Simulation summary

near-interfacial V_O defect with one H atom added, a-La$_{2}$O$_{3}$ on a-SiO$_{2}$, at a depth of 1.6 Å in amorphous SiO$_{2}$ from interface 1 | TASK (remark: one site in one model; shallow levels aren't counted; the passivant doesn't stay bonded at the defect; the defect moves or rebonds away from this site; its depth differs with its charge) | stable charge with the Fermi level at the VBM of amorphous La2O3: 3 e | stable charge with the Fermi level at the CBM of amorphous La2O3: -1 e